[DFT-r2SCAN] K2ZrO2(O2) in P-1, no. 2, ISPIN = 1: density = 3.30 g/cm3, E_coh = 4.99 eV/atom
[DFT-r2SCAN] ordered TbSe0.5S0.5 in R3m, no. 160: ΔH_f = -2.18 eV/atom
[r2SCAN (on a learned potential's structures, which DFT didn't relax again where its forces were small, with any size correction from that potential's own relaxations)] SrBe3O4 in P6_322, no. 182, ion: He, by: interstitial, directions: 1: interstitial He migration barrier along the lowest-energy path = 1.94 eV
[DFT-r2SCAN] ZnH(OH) in P3m1: net magnetic moment μ = 0.00 μB per atom
[DFT-HSE06] Sc6SeO12 in R-3, no. 148: calculated smallest direct gap = 4.55 eV, calculated energy gap including spin-orbit interaction = 4.55 eV
[r2SCANh] Cu16Mg8GeSi8Se23S8 in Cm, no. 8 (remark: the magnetic order is undecided): net magnetic moment μ = 0.03 μB per atom
[r2SCAN+rVV10] ordered Cd0.5Zn0.5Te in R3m, no. 160, (01-18) slab: E_surf = 0.38 J/m2
[DFT-r2SCAN] Ta3Mo2Bi2 in P4/mmm: atomic volume = 21.9 Å^3/atom